Simulation summary

[r²SCAN+U] cubic K₃Mn₄F₁₂ (potassium manganese fluoride) (space group Im-3m): interband ε_2 at 0.5 eV = 2.9, interband ε_2 at 0.75 eV = 0.69, interband ε_2 at 1 eV = 0.26, interband ε_2 at 1.25 eV = 0.13, interband ε_2 at 1.5 eV = 0.09, interband ε_2 at 2 eV = 0.02
[r²SCAN] cubic Sr₄Rh₇P₆ (strontium rhodium phosphide) (space group Im-3m): per-atom electron population of the occupied Rh(4d) states = 8.4, DOS-weighted average of E − E_F over occupied Rh 4d states = -2.67 eV, per-atom electron population of the occupied P(3p) states = 3.8, DOS-weighted average of E − E_F over occupied P 3p states = -4.04 eV
[r²SCAN] Sr2CuF8 (space group C2/m): calculated energy band gap = 0.00 eV
[r²SCAN] tetragonal LaMg₂PtSi (lanthanum magnesium platinum silicide) (space group I4mm): unscreened Drude plasma frequency ħω_p = 4.39 eV, minimum unscreened plasma energy over polarizations = 4.16 eV, lowest plasmon frequency = 12.72 eV, localised surface plasmon Q factor (−ε_1/ε_2) for 633 nm light = 0.28, solar absorptance α_s (opaque) = 43 %, daylight transmittance of a 10 nm film = 26 %
[r²SCAN+rVV10] orthorhombic Cs₂CuVSe₄ (cesium copper vanadium selenide) (space group Fddd): DOS effective mass m_d* of the conduction band = 3.5 m0, 300 K effective density of conduction-band states N_C = 1.7e+20 cm^-3, energy distance from the lowest conduction band to the next = 0.00 eV, hole eff. mass = 1.9 m0, effective hole mass for density of states calculations = 5.6 m0, valence-band effective DOS at room temperature = 3.3e+20 cm^-3
[r²SCAN+U+rVV10] triclinic CrSbO₂F₆ (space group P-1): B/G = 1.37, P-wave velocity V_P = 3.24 km s⁻¹, transverse speed of sound = 1.97 km s⁻¹, average acoustic velocity = 2.18 km s⁻¹, Θ_D = 279 K, minimum lattice thermal conductivity κ_min = 0.74 W m-1 K-1
[r²SCAN] YPd3Ga2 (space group P6/mmm): R at λ = 450 nm = 38 %, R at λ = 550 nm = 58 %, R at λ = 633 nm = 60 %, R at λ = 650 nm = 61 %
[r²SCAN] hexagonal intermetallic Hf₆CoIn₂ (space group P-62m): elastic constant C11 = 190 GPa, elastic constant C12 = 89.1 GPa, elastic constant C13 = 77.9 GPa, elastic constant C33 = 196 GPa, elastic constant C44 = 79.9 GPa
[r²SCAN+U] ZnCrSnF6 (space group Cc): per-atom electron population of the occupied Sn(5p) states = 0.8, band center ε_5p − E_VBM of occupied Sn states = -5.17 eV, per-atom electron population of the occupied F(2p) states = 5.7, band center ε_2p − E_VBM of occupied F states = -5.57 eV
[r²SCAN] monoclinic LuCu₂O₄ (lutetium copper oxide) (space group C2/c): conduction-band effective mass = 1.20 m0
[r²SCAN] La2LuS3 (space group P-3m1): average La Bader charge = 1.49 e, average Lu Bader charge = 1.81 e, average S Bader charge = -1.60 e
[r²SCAN] tetragonal intermetallic Ga₂Sn (space group I4/mmm) (remark: elastically unstable): elastic constant C11 = 66.6 GPa, elastic constant C12 = 56.2 GPa, elastic constant C13 = 43.3 GPa, elastic constant C33 = 69.2 GPa, elastic constant C44 = 9.2 GPa, elastic constant C66 = -3.2 GPa